Calculated properties

amorphous InGaZnO$_4$ with 6.9×10¹⁴ OH/cm², reaction HfCl4 → HfCl3* + Cl* at a full inhibitor layer of butanethiol (bound by BuSH + OH* → C4H9S* + H2O; 5.2 per nm²), 1.16 nm² cell
functional: optB88-vdW//r²SCAN+rVV10
remark: not checked against measurements; a surface atom is drawn up, over an unknown barrier; one patch of a glass that a learned potential made; the slab has a lower form; the top may be a constrained point on the way into the layer
transition-state energy (relative to the separated reactants): 0.70 eV
shift of the transition-state energy by the inhibitor (inhibited less uninhibited surface, each at its best site): 2.40 eV